compound  space group  case  theory  remark  computed band gap [eV]  experimental value
Ti$_2$Rh  I4/mmm  under biaxial strain of -1% in the (100) plane  PBEsol  -  0.00  unstrained Ti2Rh (phase not stated): band gap 0 eV (a metal, no gap)
Ru$_2$Al$_3$  I4/mmm  ε = +2% along [100], all other strain components zero  r2SCAN+rVV10+SOC  -  0.00  -
YSc$_2$In$_2$N$_5$  Cm  under biaxial strain of +1.5% in the (001) plane  DD-PBE0  -  2.02  -
RaS$_2$  C2/c  under biaxial strain of +1.6% in the (001) plane  HSE06  -  2.92  -
NbAu  P4/mmm  -  HSE06  -  0.00  -
wurtzite ZnS  P6$_3$mc  +2% equibiaxial strain in (10-10), other strain components zero  PBEsol  -  1.92  unstrained ZnS (2H, P63mc): band gap 3.91 eV (2 K, gap at Gamma)
SnCdSe$_2$  P6$_3$mc  -  sX-LDA  -  0.57  -
BaP  P-62m  -  LDA  -  0.47  -
HfFeIrIn  F-43m  under biaxial strain of +1.2% in the (110) plane  HSE06  doubtful  0.68  -
Cd$_4$HgS$_3$Te$_2$  R3m  +6.75% shear deformation between [11-20] and [1-100]  HSE06  -  0.17  -
2H-WTe$_2$  -  under biaxial strain of +1.6% in the (0001) plane  HSE06  -  1.07  WTe2 (1T', 6-layer polytype): band gap 0.06 eV (quantum spin Hall monolayer on bilayer graphene/6H-SiC, scanning tunneling spectroscopy)
HgCdZn6Se8  P-42m  -  HSE06  -  1.80  -